{"compound": "hexagonal Pt6 Ti1 Zr1", "space_group": "P6_3/mmc", "system": "point defect Mn_Ti, 1/4 substitution", "method": "PBEsol", "density of states N(E) averaged over approximately EF ± 0.4 eV [states/eV per atom]": 0.442, "spin polarization around the Fermi energy [%]": 9.96, "net spin magnetisation per cell [Bohr magnetons]": 4.46, "max. atomic spin moment ms [Bohr magnetons]": 3.850}
{"compound": "tetragonal Ge1 Pt2 Sn1 Y2", "space_group": "P-4m2", "method": "r²SCAN", "density of states N(E) averaged over approximately EF ± 0.4 eV [states/eV per atom]": 0.869, "mixing enthalpy with respect to F-43m YPtSn and F-43m YPtGe [meV atom⁻¹]": 13.32}
{"compound": "hexagonal N2 Ta1 Zr1", "space_group": "P-6m2", "system": "point defect Hf_Zr, 1/9 substitution", "method": "PBE", "density of states N(E) averaged over approximately EF ± 0.4 eV [states/eV per atom]": 0.355}
{"compound": "trigonal C4 Mo1 Si3", "space_group": "P3m1", "system": "point defect v_Mo (q = 0), 32-atom host supercell", "method": "PBEsol", "remark": "doubtful: the average over energy may be far from the value at the Fermi level itself, and can even change the other way", "density of states N(E) averaged over approximately EF ± 0.4 eV [states/eV per atom]": 0.204}
{"compound": "tetragonal C1 N1 Nb1 Zr1", "space_group": "P4/mmm", "method": "TPSS", "density of states N(E) averaged over approximately EF ± 0.4 eV [states/eV per atom]": 0.359}
{"compound": "trigonal Ge3 Si7 Sn2", "space_group": "P3m1", "method": "PBE", "density of states N(E) averaged over approximately EF ± 0.4 eV [states/eV per atom]": 0.094}
{"compound": "Fe2PtPd", "space_group": "Cmmm", "system": "Au substituting for Pd, 12.5% Au", "method": "LDA", "density of states N(E) averaged over approximately EF ± 0.4 eV [states/eV per atom]": 0.791, "spin polarization around the Fermi energy [%]": -48.46}
{"compound": "monoclinic C3 Si5", "space_group": "Pm", "method": "PBEsol+D3", "density of states N(E) averaged over approximately EF ± 0.4 eV [states/eV per atom]": 0.140}
{"compound": "trigonal Pd1 Se1 Te1", "space_group": "P3m1", "method": "PBE", "density of states N(E) averaged over approximately EF ± 0.4 eV [states/eV per atom]": 0.433}
{"compound": "face-centered cubic Pt", "system": "point defect O_i (q = 0), 27-atom host supercell", "method": "LDA", "density of states N(E) averaged over approximately EF ± 0.4 eV [states/eV per atom]": 1.382}
{"compound": "monoclinic S5 Te3 V2 W2", "space_group": "Cm", "method": "PBE+D3(BJ)", "density of states N(E) averaged over approximately EF ± 0.4 eV [states/eV per atom]": 0.472}
{"compound": "trigonal C1 Ge1 Si4", "space_group": "P3m1", "system": "with -2% equibiaxial strain parallel to (0001) in the ordered crystal's frame", "method": "GFN1-xTB (tight binding)", "density of states N(E) averaged over approximately EF ± 0.4 eV [states/eV per atom]": 0.227}
{"compound": "tetragonal MoGe2", "system": "point defect C_i (q = 0), 27-atom host supercell", "method": "PBEsol", "density of states N(E) averaged over approximately EF ± 0.4 eV [states/eV per atom]": 0.274}
{"compound": "monoclinic Al3 Zr1", "space_group": "C2/m", "system": "point defect v_Al (q = 0) (site 2 of 3), 32-atom host supercell", "method": "LAK", "density of states N(E) averaged over approximately EF ± 0.4 eV [states/eV per atom]": 0.284}
{"compound": "hexagonal S1 Se1 Zr1", "space_group": "P-6m2", "system": "point defect Se_S (q = 0), 24-atom host supercell", "method": "LDA", "density of states N(E) averaged over approximately EF ± 0.4 eV [states/eV per atom]": 0.295}
{"compound": "Rb2SbCl6", "space_group": "Fm-3m", "method": "PBE+D3(BJ)", "remark": "doubtful", "density of states N(E) averaged over approximately EF ± 0.4 eV [states/eV per atom]": 0.251}
{"compound": "IrNi2CuPtAl5", "space_group": "Cm", "method": "r²SCAN", "density of states N(E) averaged over approximately EF ± 0.4 eV [states/eV per atom]": 0.330}
{"compound": "tetragonal N2 Ti1 Zr1", "space_group": "P4/mmm", "method": "PBE", "density of states N(E) averaged over approximately EF ± 0.4 eV [states/eV per atom]": 0.429}
{"compound": "VW2NbS8", "space_group": "Pmm2", "system": "As substituting for S (next to 2 Nb and 1 W), 6.25% As", "method": "PBE+D3(BJ)", "remark": "doubtful: the average over energy may be far from the value at the Fermi level itself, and can even change the other way", "density of states N(E) averaged over approximately EF ± 0.4 eV [states/eV per atom]": 0.496}
{"compound": "CuO", "space_group": "P42/mmc", "system": "neutral O vacancy, 32-atom cell", "method": "PBE", "density of states N(E) averaged over approximately EF ± 0.4 eV [states/eV per atom]": 0.590}
{"compound": "hexagonal Nb1 Te4 W1", "space_group": "P-6m2", "system": "point defect I_Te (next to 3 W), 25% I-doped", "method": "r²SCAN", "density of states N(E) averaged over approximately EF ± 0.4 eV [states/eV per atom]": 0.805}
{"compound": "hexagonal Bi1 Mn6 Sn1", "space_group": "P-6m2", "system": "point defect v_Mn (q = 0) (10-fold site), 24-atom host supercell", "method": "PBE", "density of states N(E) averaged over approximately EF ± 0.4 eV [states/eV per atom]": 0.971, "spin polarization around the Fermi energy [%]": 14.40, "net spin magnetisation per cell [Bohr magnetons]": 31.94, "max. atomic spin moment ms [Bohr magnetons]": 2.707}
{"compound": "orthorhombic Ge1 Si1 Sn1", "space_group": "Pmm2", "system": "point defect In_Sn (site 3 of 4), 25% In-doped", "method": "LAK", "density of states N(E) averaged over approximately EF ± 0.4 eV [states/eV per atom]": 0.097}
{"compound": "tetragonal As4 Mo5", "space_group": "I4/m", "system": "point defect v_Mo (q = 0) (12-fold site), 27-atom host supercell", "method": "SCAN", "density of states N(E) averaged over approximately EF ± 0.4 eV [states/eV per atom]": 0.531}